Hg₃BiClI₂ (Pm), in the Cd₃BiClI₂ lattice by r²SCAN (remark: without LO-TO splitting) → top zone-centre optical mode 198 cm⁻¹
CsLiTeBrCl₅ (P1) by PBEsol → heat of formation -1.3 eV/atom
H4NF (P-43m) by G0W0+BSE → binding energy of the lowest zero-momentum exciton 1.084 eV, energy of the first bright exciton 8.879 eV, n(589 nm) with excitonic effects 1.555 [measured: H4NF (solid, P63mc): refractive index = 1.315 (at 589 nm, hexagonal)]
CsZnP (P6₃/mmc) by SCAN → mean atomic volume 28 Å³ per atom